Compound; Symmetry; System; Functional; Remark; Result
monoclinic Ga2O3; -; P atom occupying an O lattice site, at the 4i position with 3 Ga nearest neighbours at 1.87 Å on average; DD-RSH-CAM; -; "distance from the P atom to its nearest neighbour, O (charge +5) 1.57 Å; displacement of the P atom from the lattice site (charge +5) 1.38 Å; distance from the P atom to its nearest neighbour, O (charge +1) 1.70 Å; displacement of the P atom from the lattice site (charge +1) 0.59 Å; distance from the P atom to its nearest neighbour, Ga (charge -1) 2.17 Å; displacement of the P atom from the lattice site (charge -1) 0.53 Å"
gas-phase reaction GaH2(SiMe3) → GaH + SiHMe3; -; -; transition-state theory on r2SCAN-D4//PBE0-D3(BJ); not checked against measurements; "log10 of the high-pressure rate constant in s⁻¹ (200 °C) -1.9; log10 of the high-pressure rate constant in s⁻¹ (300 °C) 0.6; log10 of the high-pressure rate constant in s⁻¹ (400 °C) 2.3"
clean (111) surface of platinum; -; reaction RuCpEt(CO)2 → Ru(C5H5)Et(CO)* + CO* (RuCpEt(CO)2 = dicarbonyl(cyclopentadienyl)(ethyl)ruthenium), supercell area of 1.07 nm²; r2SCAN+rVV10; its electronic state is in doubt; "Ru-C distance at the transition state (a bond that the reaction breaks) 2.62 Å; lower bound on the transition state's imaginary frequency 208 cm-1"
2×1-reconstructed Si(001), otherwise H-terminated; -; "reaction SiHCl(g) → SiHCl* (addition to dangling bonds; the Si atom bridges the two sites) at the two atoms of one dimer (bare Si and bare Si), surface supercell of 2.36 nm²"; RPBE//r2SCAN+rVV10; not checked against measurements; reaction energy (from the separated reactants to the product) -2.53 eV
HfZrO4; Pc; Ge on Hf's site, polar orthorhombic phase, Hf and Zr in alternate (001) planes, charge +1, spin 1/2, about C1 symmetry, nucleus: O with 1 Ge at 1.98 Å, 1 Hf at 2.09 Å and 1 Zr at 2.24 Å, 2.32 Å from the atom with the most spin; r2SCAN on HSE06 geometries; -; "quadrupole coupling eQVzz/h of ¹⁷O -3.73 MHz; net spin on the atom (in its Voronoi cell) 0.278 electrons"
the gas-phase reaction Sn(allyl)Me3 → SnMe3 + allyl; -; -; ωB97M(2)//PBE0-D3(BJ); not checked against measurements; bond dissociation enthalpy at 298 K 235.8 kJ/mol
Σ11 (332)[1-10] symmetric tilt grain boundary in diamond-cubic Ge; -; -; HSE06; "not checked against measurements; may depend on the cell's size"; grain boundary energy 0.363 J/m²
(O2)_i in amorphous In–Ga–Zn–O (In:Ga:Zn = 1:1:4); -; next to a void, where at charge 0 it settles as triplet-state O2, both O atoms lacking metal bonds, Fermi level at the bottom of the conduction band, O2 gas as the reference state; HSE06; "a learned potential made the glass; not checked against measurements, and a related check on crystals missed; without dispersion; one site in one model"; "formation energy (charge 0) 0.51 eV; formation energy (charge -1) -0.28 eV; formation energy (charge -2) -0.56 eV"
gas-phase GeH2(CO) fragmentation yielding GeH2 and CO; -; -; B2GP-PLYP-D3(BJ)//ωB97X-D3(BJ); not checked against measurements; bond dissociation energy at 0 K 0.73 eV
the reaction Rh(acac)(CO)2* + O* → Rh(CO)2* + CH3C(O)2CHC(CH3)O* on Rh(111); -; acac: acetylacetonate; RPBE//rev-vdW-DF2; this method puts whole depositions too far uphill; reaction energy (each species adsorbed separately) 1.11 eV
reaction H2* + Br* → HBr* + H* on Si/Ti-terminated C54-TiSi2(131) (axes a < b < c); -; -; harmonic transition-state theory on rev-vdW-DF2; "this method missed its lab check on barriers; DFT didn't follow the whole path"; "log10 of the forward rate constant in s⁻¹ (200 °C, per site at unit coverages) -8.5; log10 of the forward rate constant in s⁻¹ (300 °C, per site at unit coverages) -4.8; log10 of the forward rate constant in s⁻¹ (400 °C, per site at unit coverages) -2.1"
the aqueous cleavage of the In-N bond of In(OH)2(H2O)-NHIn(OH)2(H2O) (a cluster model of InN) by HF2⁻; -; 3 further explicit waters, etchant at 1 mol/L, a path on which the metal first binds the new group; ωB97M-V/SMD//B3LYP-D4; "this method missed its lab check; the metal has fewer neighbors than in many solids, so may react far more easily than its film; the metal may hold too few waters; ωB97M-V's barriers on metals are below measured ones; forms with a further bridge, which can be much lower, were left out"; "Gibbs energy barrier at 25 °C (largest rise from the reactants or any minimum reached first) 74.4 kJ/mol; log10 of the Eyring rate per bond in s⁻¹ (25 °C, 1 mol/L of etchant) -0.2"
gas-phase reaction Ni(CH2CHCH2)2 → Ni + CH2CHCH2CH2CHCH2; -; -; CCSD(T)//PBE0-D3(BJ); "not checked against measurements; a large T1 diagnostic; a ground state's spin is unsure"; reaction enthalpy at 298 K 333.1 kJ/mol
aqueous species Co(SO4)(H2O)5⁺; -; "octahedral, singlet, ligand bound by 1 sulfuryl O; ligand, in any protonation state: sulfate"; ωB97M-V/SMD//B3LYP-D4 with no outer waters; -; "HOMO energy -10.501 eV; LUMO energy (may be a diffuse state) -1.070 eV; continuum solvation energy -555.7 kJ/mol; dipole moment (about the center of mass) 27.26 D"
a-GaZnO (Ga:Zn = 1:5); -; "O atom (bonded to 2 Ga and 2 Zn; 3.49 Å from the defect) at an O vacancy (charge 0; the missing O was bonded to 1 Ga and 2 Zn; nearest metals Ga at 1.6 Å, Zn at 1.6 Å, Zn at 1.7 Å, Zn at 3.2 Å and Ga at 3.3 Å)"; LAK on r2SCAN geometries; "such values missed their lab check; a learned potential made the glass"; quadrupole coupling C_Q of ¹⁷O -1.88 MHz
CH3C(O)NCH* dissociation into CH3C(O)N* and CH* on Ni(111); -; -; harmonic transition-state theory on r2SCAN+rVV10//rev-vdW-DF2; the same calculation in rev-vdW-DF2 missed its lab check on barriers; "log10 of the forward rate constant in s⁻¹ (200 °C) 2.6; log10 of the forward rate constant in s⁻¹ (300 °C) 4.5; log10 of the forward rate constant in s⁻¹ (400 °C) 5.7; log10 of the backward rate constant in s⁻¹ (300 °C, per site at unit coverages) 0.4"
regular Si-O bond near the interface of SiO2 on the polar faces of GaN; -; 1.3 Å into the amorphous SiO2 from interface 1, the Ga face, (0001), of GaN against SiO2, total charge 0, reaction: Si-O + H2O → Si-OH + H-O; RPBE; "one path at one site in one model; an end point may not be fully relaxed; not checked against measurements"; energy of the initial state relative to the neutral site alone and H2O in the gas -0.72 eV
LaPdP; P63/mmc; structure optimized with r2SCAN; PBEsol; -; "product ρλ of resistivity and mean free path (constant mean free path, along a) 44.4 ×10⁻¹⁶ Ω m²; product ρλ of resistivity and mean free path (constant mean free path, along c) 130 ×10⁻¹⁶ Ω m²; product ρλ of resistivity and mean free path (constant mean free path, from the conductivity's mean over directions) 56.9 ×10⁻¹⁶ Ω m²"
Ag; Fm-3m; isolated 4.98 nm thick (111) slab, 21-atomic-layer-thick film; PBEsol + non-self-consistent spin-orbit coupling on rescaled r2SCAN geometries; -; density of states at the Fermi level 0.269 states/(eV atom)
wurtzite AlN alloyed with Ca and Si at 16.7% and 16.7% of the cation sites, respectively; -; single-domain (0001) epitaxial film, +1% biaxial strain, alloy modeled by one Al32Ca8Si8N48 SQS; PBEsol; not checked against measurements; "piezoelectric constant e33 1.40 C/m²; piezoelectric constant e31 -0.52 C/m²; piezoelectric constant e15 -0.31 C/m²; piezoelectric constant e31,f of a clamped film -1.06 C/m²"
gas-phase dissociation SiMe2(vinyl)⁻ → SiMe(vinyl)⁻ + CH3; -; -; ωB97M-V//ωB97X-D3(BJ); not checked against measurements; dissociation energy at 0 K 2.95 eV
monoclinic HfO2; -; Ir interstitial defect, M_tot = 1 μ_B at q = 0, M_tot = 0 μ_B at q = -1, metastable state at q = 0; DD-r2SCAN; "one charge is never the lowest (negative U); the host also self-traps holes; such values missed their lab check"; emission width at 0 K (hole capture at charge -1) 0.50 eV
substrate-free cubic CeO2 film (Fm-3m fluorite phase, (110) orientation, 8 cation layers); -; H2O coverage of 1 per 42 Å² on each side; LDA on r2SCAN+rVV10 geometries; "not checked against measurements; sensitive to the arrangement of H"; magnitude of the difference between its faces' vacuum levels 0.05 eV
reaction Cu(acac)* → Cu* + acac* on Al-terminated θ-CuAl2(001); -; acac: acetylacetonate; r2SCAN+rVV10//rev-vdW-DF2; "this method puts whole depositions too far uphill; the surface itself rearranges"; reaction energy (each species adsorbed separately) -0.40 eV
a-InZnO (In:Zn = 1:2); -; "O atom (of a hydroxyl; neighbours Zn at 1.90 Å (which has 4 O), Zn at 2.05 Å (4 O); H at 1.007 Å; 1.01 Å from the defect) at interstitial H (charge -1; as a hydroxyl; nearest metals Zn at 2.3 Å, Zn at 2.4 Å, Zn at 2.5 Å, In at 2.8 Å and Zn at 3.0 Å)"; r2SCAN ΔSCF; "a learned potential made the glass; metals trap two of the electrons, and in HSE06 such forms are almost never as stable as charge +1; without the cell's charged background, about 0.2 eV higher per unit of positive charge"; core-level O 1s binding-energy shift (relative to its element's mean in the defect-free film) 0.68 eV
AlMe2Cl adsorbed on fluorinated wurtzite ZnO(0001), with 5.6 bridging F per nm²; -; undissociated, 0.92 molecules/nm²; rev-vdW-DF2//r2SCAN+rVV10; "not checked against measurements; the slab has an unscreened polarization field; counts from the monomer, though the vapour can be largely dimers; at best metastable, as a reacted form is lower in r2SCAN+rVV10; a bond of the surface opens"; adsorption energy (negative if bound) -2.19 eV
molecule of N2 occupying an interstice of the amorphous InGaZnO4 network; -; void-adjacent site where it sits as molecular N2 in charge state 0, neither N bonded to a metal, EF at the CBM, relative to N2 gas; r2SCAN; "a learned potential made the glass; not checked against measurements; without dispersion; one site in one model"; formation energy (charge 0) 0.58 eV
gas-phase reaction SiI4 + HF → SiFI3 + HI; -; -; transition-state theory on ωB97M(2)//PBE0-D3(BJ); "not checked against measurements; the barrier from the reactants' complex may be much higher"; "log10 of the rate per molecule in s⁻¹ under 100 Pa of the co-reactant (200 °C) -10.6; log10 of the rate per molecule in s⁻¹ under 100 Pa of the co-reactant (300 °C) -8.1; log10 of the rate per molecule in s⁻¹ under 100 Pa of the co-reactant (400 °C) -6.3"
gas-phase silylation Rh(CH2CHCHCH2)Cp + SiH4 → Rh(CH2CHCHCH2)(SiH3) + CpH; -; -; CCSD(T)//ωB97X-D3(BJ); not checked against measurements; reaction enthalpy at 298 K 195.9 kJ/mol
bare W(110); -; "reaction Mo(NtBu)2(NMe2)2 → Mo(NtBu)2(NMe2)* + NMe2* (Mo(NtBu)2(NMe2)2 = bis(tert-butylimido)bis(dimethylamido)molybdenum) at a full inhibitor layer of ethanol (bound by EtOH → C2H5O* + ½ H2; 6.7 per nm²), less one molecule per cell,, 1.48 nm² cell, gas at 10 Pa"; transition-state theory on rev-vdW-DF2//r2SCAN+rVV10; "not checked against measurements; its electronic state is in doubt; the reference layer relaxed to a lower form; with estimated vibrations"; "Arrhenius activation energy of the reaction from the adsorbed state (250 °C) 2.97 eV; log10 of the rate constant of the reaction from the adsorbed state in s⁻¹ (250 °C) -19.3; log10 of the forward rate per site in s⁻¹, ignoring the reverse reaction (250 °C) -29.3"
amorphous Al2O3 with 7.2 OH per nm²; -; "MoOF4 adsorbed on a full inhibitor layer of (dimethylamino)trimethylsilane (bound by SiMe3(NMe2) + H* → SiC3H9* + C2H7N; 2.7 per nm²), less one molecule per cell,, 1.11 nm² cell"; r2SCAN+rVV10; "not checked against measurements; one patch of a glass that a learned potential made; the slab has a lower form"; molecular adsorption energy (negative if bound) -1.48 eV
gas-phase reaction Hf(CH3)2Cp2 + SiF(OSiH3)3 → Hf(CH3)Cp2F + Si(CH3)(OSiH3)3; -; "second reactant: a molecular model of a fluoride; surface modeled: silica"; ωB97X-D3(BJ); -; "reaction entropy at 298 K and 1 bar 0.1 J/(mol K); zero-point contribution to the reaction enthalpy 3.3 kJ/mol"